Compound, Symmetry, System, Theory, Remark, Substitutional energy [eV]
α-As2Te3, #12, "substitutional aluminum impurity at the arsenic site (3-fold site), 1 in 12", OFR2, doubtful: it includes the strain energy of another functional's geometry, -0.76